- KOsF6 (R-3), (11-20) surface, 11.3 Å film: optB86b-vdW ionization potential 7.31 eV
- Hf2TiSnS8 (C2/m), sheet, 2 layers: HSE06+D3(BJ) ionization potential 6.99 eV
- ZnTiF$_6$ (R$\bar{3}$), (11$\bar{2}$0) facet, film thickness 13.3 Å: r2SCAN meta-GGA ionization potential 9.07 eV
- HfGeO$_4$ (P4/nbm), (100) facet, film thickness 10.2 Å: HSE06 hybrid DFT ionization potential 8.62 eV
- Pb$_2$OF$_2$ (P4$_2$/nmc), (100) facet, film thickness 8.2 Å: r2SCAN meta-GGA ionization potential 6.60 eV
- CdZn4SeTe4 (Imm2), (100) surface, 6.4 Å film: r2SCAN meta-GGA ionization potential 5.57 eV
- CsHO (Pnma), (110) surface, 9.2 Å film: DFT-LDA ionization potential 4.10 eV
- Li$_4$CuNCl$_2$ (Immm), (100) facet, film thickness 9.0 Å: HISS ionization potential 3.63 eV
- MoReS$_2$Te$_2$ (Imm2), (110) facet, film thickness 10.0 Å: vdW-DF-cx ionization potential 4.66 eV
- SrAg$_2$Te$_2$ (P$\bar{3}$m1), (11$\bar{2}$0) facet, film thickness 9.3 Å: DFT (PBEsol) ionization potential 4.42 eV
- Fe$_2$P$_2$O$_7$ (C2/m), (010) facet, film thickness 4.0 Å: optPBE-vdW ionization potential 5.26 eV
- VPt$_3$S$_2$Se$_6$ (Pm), 2D slab, 1-layer slab: rVV10 ionization potential 5.22 eV